Calculated properties

Crystal; Case; Functional; Remark; Segregation energy from a substitutional site in bulk Ru (negative if bound) [eV]
S at the (11-24)[1-100] symmetric tilt grain boundary in hcp Ru; substituting on the most compressed Ru site, one solute atom per 0.65 nm²; r2SCAN meta-GGA; this method missed its lab check; -0.63